* SrCd$_2$As$_2$ (P-3m1): HSE06 calculated electronic band gap 0.93 eV
* rock-salt magnesium telluride: r2SCAN+rVV10 ρ 4.85 g/cm3, atomisation energy per atom 3.15 eV per atom; vs experiment: MgTe (phase not stated): density = 3.86 g/cm³, cohesive energy = 132 kcal/mol (four-coordinate structure)